Simulation summary

Calculations on the cerium iridium aluminum silicide CeIrAl4Si2 (P4/mmm) with mBEEF (remark: doubtful) yield a volume of 17.6 A^3/atom.